{"compound": "TlAlSe2", "space_group": "I4/mcm, #140", "method": "a calculation of effective masses (r2SCAN on HSE06+D3's structure, without spin-orbit coupling)", "⟨mh*⟩ [mₑ]": 0.51, "m*_DOS,e [mₑ]": 0.30, "smallest principal value of the conduction-band effective mass tensor [mₑ]": 0.18, "electron effective mass in the heaviest direction [mₑ]": 0.40, "energy of the next band above the CBM at the same k-point, relative to the CBM [eV]": 3.14, "hole DOS mass [mₑ]": 1.26}
{"compound": "K2In2Al3F13", "space_group": "C2/m", "method": "r2SCAN+rVV10", "calculated band gap Eg [eV]": 1.79}
{"compound": "Mg8SiTe", "space_group": "P4mm, #99", "method": "r²SCAN", "mass density [g/cm^3]": 2.60, "decomposition energy (negative if stable) [meV per atom]": 252, "atomisation energy per atom [eV/atom]": 2.08, "density of states at the Fermi level [per eV per atom]": 0.37}
{"compound": "TlBa2VO6", "space_group": "Fm-3m, #225", "method": "r²SCAN", "E_form [eV/atom]": -2.40}
{"compound": "Na13Ac3C2P2", "space_group": "P4/mmm, #123", "method": "r²SCAN", "E_form [eV/atom]": -0.33}
{"compound": "TaV2Os", "space_group": "Fm-3m, #225", "method": "linear response in PBEsol", "electron-phonon interaction constant λ": 0.20}
{"compound": "NaYSe2", "space_group": "R-3m, #166", "method": "r2SCAN+rVV10", "mass density [g/cm^3]": 4.45, "decomposition energy (negative if stable) [meV per atom]": -155, "atomisation energy per atom [eV/atom]": 4.71}
{"compound": "KTl2TaS4", "space_group": "I-42m, #121", "method": "r2SCAN+rVV10", "atomic volume [Å^3/atom]": 28.0}
{"compound": "CdGa2Te4", "space_group": "I-42m, #121", "method": "r²SCAN", "optical dielectric constant": 9.02}
{"compound": "NH4Cl3", "space_group": "Pnma, #62", "method": "optB86b-vdW", "atomic volume [Å^3/atom]": 14.5}
{"compound": "PrInO3", "space_group": "Pnma, #62", "method": "r²SCAN", "mass density [g/cm^3]": 7.27, "decomposition energy (negative if stable) [meV per atom]": -32}
{"compound": "PtSiS", "space_group": "Pbca, #61", "method": "G₀W₀@r2SCAN", "minimum over k of Ec(k) − Ev(k) in r2SCAN-based G0W0 [eV]": 2.06, "energy difference between the lowest direct and fundamental quasiparticle gaps (G₀W₀, r²SCAN starting point) [eV]": 0.26}
{"compound": "Rb2NiP2", "space_group": "Cmcm, #63", "method": "derived from perturbation theory for the dielectric response (r2SCAN)", "refractive index for light polarised along the slowest principal axis": 3.11, "mean Born dynamical charge on Ni [e]": -0.62}
{"compound": "Ir5Zn2GeB2", "space_group": "Pmc21, #26", "method": "r²SCAN", "E_form [eV/atom]": -0.20}
{"compound": "WReAl", "space_group": "P4mm", "method": "r²SCAN", "magnetic moment per atom [Bohr magnetons per atom]": 0.00}
{"compound": "Sr2VO3N", "space_group": "I4mm, #107", "method": "a learned potential, harmonic, on a structure that the potential relaxed and DFT didn't", "lowest Γ-point optical phonon frequency from a machine-learned potential (negative if imaginary) [cm-1]": -99, "maximum phonon frequency at Γ from a machine-learned interatomic potential (no NAC) [cm-1]": 872, "MLIP-predicted frequency of the softest cell-doubling mode (negative for an unstable mode) [cm-1]": -96, "most negative phonon frequency (MLIP, 0 if no imaginary modes) [cm-1]": -99, "highest phonon wavenumber calculated with a machine-learning force field [cm-1]": 919}
{"compound": "LiMgPO4", "space_group": "I-4", "method": "r²SCAN", "E_form [eV/atom]": -2.66}
{"compound": "Na3TlF6", "space_group": "P-31c", "method": "r²SCAN", "mass density [g/cm^3]": 4.27, "decomposition energy (negative if stable) [meV per atom]": 37, "atomisation energy per atom [eV/atom]": 3.64}
{"compound": "Cu4Se3S", "space_group": "P-43m, #215", "method": "GGA-PBEsol", "phonon-limited resistivity along the most conductive direction at 300 K [μΩ-cm]": 26.85, "resistivity anisotropy ρ_max/ρ_min": 1.00, "ρph(77 K) from Ziman's resistivity formula [μΩ-cm]": 5.27, "phonon-limited (1/ρ)(dρ/dT) at T = 300 K [% per K]": 0.35, "Drude transport lifetime τtr at T = 300 K [fs]": 7.1, "DFT-PBEsol intraband plasma frequency [eV]": 5.07}
{"compound": "KBa4Zn2Al3Bi", "space_group": "P3m1, #156", "method": "r²SCAN", "ρ(300 K) [μΩ-cm]": 58.1}
{"compound": "LaBO3", "space_group": "R3m", "method": "r²SCAN", "remark": "without LO-TO splitting", "top zone-centre optical mode [cm-1]": 1278}
{"compound": "HgAl2Te4", "space_group": "I-4", "method": "r2SCAN+rVV10", "atomic volume [Å^3/atom]": 32.1}
{"compound": "Ti2SnC MAX phase", "method": "r²SCAN", "calculated band gap Eg [eV]": 0.00}
{"compound": "LaBi3S6", "space_group": "P21/m", "method": "r2SCAN+rVV10", "static k value": 35.0}